the exit-channel complex of the gas-phase NbF5 + H → NbF4 + HF abstraction (doublet spin state) was studied in r2SCAN-D4//ωB97X-D3(BJ) (remark: not checked against measurements), where its H_rel (298 K, separated reactants as zero) equals -50.3 kJ mol⁻¹.

Within ωB97M-V//ωB97X-D3(BJ), the reactant complex of the gas-phase addition WOF4 + NH3 → W(NH2)(OH)F4 (singlet) (remark: not checked against measurements) is found to have a H_rel (298 K, separated reactants as zero) of -69.1 kJ mol⁻¹.

the post-reaction complex of the gas-phase protolysis Ni(CH2CHCH2)2 + HCl → Ni(CH2CHCH2)Cl + CH3CHCH2 (singlet spin state) was studied in PBE0-D3(BJ)//ωB97X-D3(BJ) (remark: not checked against measurements), where its H_rel (298 K, separated reactants as zero) equals -109.0 kJ mol⁻¹.

an intermediate of the gas-phase ligand exchange AlF3 + AlH3 → AlHF2 + AlH2F (singlet, with both the old and the new bonds) was studied in PBE0-D3(BJ)//ωB97X-D3(BJ) (remark: not checked against measurements), where its H_rel (298 K, separated reactants as zero) equals -164.8 kJ mol⁻¹.